With r2SCAN meta-GGA, we obtain for D022 titanium trialuminide a mean αL (100 K) of 4.3 ppm/°C, a mean αL (200 K) of 8.7 ppm/°C, a mean αL (300 K) of 10.3 ppm/°C, a mean αL (400 K) of 10.9 ppm/°C, a mean αL (500 K) of 11.3 ppm/°C and a mean αL (700 K) of 11.6 ppm/°C. Experiment gives TiAl3 (I4/mmm) a linear thermal expansion coefficient of 14 10⁻⁶/K.
With HSE06 with spin–orbit coupling, we obtain for P₂TeSe₆ (No. 146) an intrinsic a-axis conductivity normalised by the relaxation time τ at 900 K of 0.00073 ×10¹⁸ per Ω m s and a ratio of c-axis electrical conductivity to relaxation time at 900 K without doping of 0.00054 ×10¹⁸ per Ω m s.